First-principles data

Formula; Space group; System; Theory; Remark; Result
t-ZrO2:Lu (P42/nmc) with 6.25% Lu on the cation sublattice and 1.56% charge-compensating V_O on the O sublattice; -; clamped to the polar phase's (001) plane at 0% biaxial strain, in its own lowest orientation, one quasi-random Zr30Lu2O63 cell; r2SCAN; the same calculation in r2SCAN+rVV10 missed its lab check; energy relative to the polar o-phase (Pca2_1) film 16.8 meV per formula unit
Ru(EtCp)2 adsorbed on aminated monoclinic HfO2(001), with 3.8 bridging NH2 and 3.8 bridging OH per nm²; -; coverage 0.95 per nm², intact; ωB97M-V//r2SCAN+rVV10; "not checked against measurements; the surface is metastable, as it has a lower form"; adsorption energy E_ads (negative = exothermic) -1.06 eV
amorphous phase of In-Ga-Zn-O with 3:1:2 cation stoichiometry; -; "Ga atom (with a share of the trapped electrons; neighbours O at 1.87, 1.97 and 2.01 Å; nearest metal Zn at 2.47 Å; 4.79 Å from the defect) at interstitial H (charge -1; as a hydroxyl; nearest metals Ga at 2.3 Å, Zn at 2.6 Å, In at 2.7 Å, Ga at 2.8 Å and In at 2.8 Å)"; LAK on r2SCAN geometries; "such values missed their lab check; a learned potential made the glass; it may ionize in a larger cell; metals trap two of the electrons, and in HSE06 such forms are almost never as stable as charge +1"; "C_Q(⁷¹Ga) -28.6 MHz; quadrupolar asymmetry parameter ηQ 0.40"
diffusion of the Si self-interstitial along the (112)[1-10] symmetric tilt grain boundary in C11b WSi2; -; -; r2SCAN; not checked against measurements; migration barrier in the easiest direction minus the bulk's, plus the segregation energy -3.60 eV
the aqueous cleavage of the Si-N bond of SiF2-NH in the ring SiF2NH(SiH2NH) (a cluster model of silicon nitride) by HF2⁻; -; 3 further explicit waters, etchant at 1 mol/L, associative path; LC-ωPBE-D3(BJ)/SMD//B3LYP-D4; this method missed its lab check; "free energy of the pre-reaction complex with respect to the isolated reactants at 25 °C 29.8 kJ mol⁻¹; free energy of intermediate 1 (adduct) at 25 °C with respect to the separated reactants -6.8 kJ mol⁻¹; Gibbs free energy change from the isolated reactants to the second transition state (involving 2 H transfers) at 25 °C -11.2 kJ mol⁻¹; relative Gibbs energy of the adduct INT2 (25 °C, separated reactants as zero) -66.4 kJ mol⁻¹; Gibbs free energy of the third intermediate (adduct) relative to the separated reactants at 25 °C -67.8 kJ mol⁻¹; ΔG(TS3, Si–N cleavage) vs. separated reactants at 25 °C -59.9 kJ mol⁻¹"
the reaction AlCl3* → AlCl2* + Cl* on Al/Sc-terminated Al3Sc(111) precovered with 2.5 (MeCp) per nm²; -; 2.03 nm² cell; optB88-vdW//rev-vdW-DF2; "the same calculation in rev-vdW-DF2 missed its lab check on clean surfaces' barriers; the saddle has no imaginary mode on a rigid slab; the surface itself rearranges; the layer rearranges into a higher form than its reference, and a lower one may exist; may include a further rebuilding of the surface; the clean surface's cell may differ in width"; ΔEa,app (covered − clean), with gas-phase reference states 0.33 eV
the aqueous cleavage of the Ge-H bond of Ge(GeH3)3-H (a cluster model of germanium) by OH⁻ with N(CH3)4⁺; -; 3 further explicit waters, etchant at 1 mol/L, its parts already together, direct path with no adduct; ωB97M-V/SMD//B3LYP-D4; "this method missed its lab check; the change with temperature is unreliable; ωB97M-V's barriers for Ge and SiGe are far above those from measured etch rates"; "maximum Gibbs energy rise from the reactants or any minimum to a later transition state at 80 °C 124.5 kJ mol⁻¹; log10 k (Eyring, per bond, k in s⁻¹, 80 °C, 1 M preassociated etchant) -5.6"
Si2N2O; Cmc21; vanadium (V, which isn't a vacancy) on Si's site, charge -1, spin 1, about C1 symmetry, nucleus: Si with 1 O at 1.63 Å and 3 N at 1.67 to 1.74 Å, 3.02 Å from the atom with the most spin; r2SCAN on HSE06 geometries; the isotropic part lacks core polarization; "isotropic hyperfine constant a(²⁹Si) -13.7 MHz; anisotropic ²⁹Si hyperfine constant b (A∥ = a + 2b) -0.92 MHz"
polar orthorhombic (Pca21) HfO2 with Si on 3.12% of the cation sites and Sn on 3.12% of the cation sites; -; stress-free, one quasi-random Hf30SiSnO64 cell, uniform polarization reversal through the tetragonal structure; LDA; "the same calculation in r2SCAN+rVV10 missed its lab check; the tetragonal structure is distorted; real films switch at far lower fields"; "intrinsic coercive field from max. dE/dP along the path, forward switching 16.5 MV/cm; intrinsic coercive field from the maximum slope of the switching path, backward 17.3 MV/cm"
antipolar o-Hf0.5Zr0.5O2 (011) film (Pbca, freestanding, 8 cation layers thick); -; indexed on a 10.0 × 5.2 × 5.1 Å cell, Hf and Zr in alternate planes, with 3 H2O taken up on each face per 73 Å² cell; r2SCAN+rVV10; "not checked against measurements; sensitive to the arrangement of H"; "⟨d_bond⟩ in cation layer 7 from the higher-E_vac face 2.141 Å; ⟨d_bond⟩ in cation layer 8 from the higher-E_vac face 2.096 Å"
hafnon (HfSiO4); -; vacancy on the oxygen sublattice complexed with hafnium-site titanium, charge -1, spin 1/2, about Cs symmetry, nucleus: O with 1 Si at 1.64 Å, 1 Hf at 2.09 Å and 1 Ti at 2.21 Å, 2.21 Å from the atom with the most spin; HSE06; -; "¹⁷O Fermi contact term 2.77 MHz; A_dip(¹⁷O) (A∥ = A_iso + 2A_dip) -0.73 MHz; Voronoi spin population of the atom 0.002 electrons; p-orbital spin population in the atom's PAW sphere -0.005 electrons"
antipolar orthorhombic Pbca Hf0.5Zr0.5O2 with 1.56% uncompensated O vacancies on the O sites; -; clamped to the polar phase's (111) plane at 0% biaxial strain, in its own lowest orientation, one quasi-random Hf16Zr16O63 cell; r2SCAN; not checked against measurements; "shortest cell edge in the pseudocubic setting 5.036 Å; intermediate-length cell edge in the pseudocubic setting 5.073 Å; longest pseudocubic lattice constant 5.254 Å"